compound  symmetry  functional  density of states within about 0.2 eV of the Fermi level [states/eV per atom]
Ti4RuAu  P4/mmm  LAK  0.537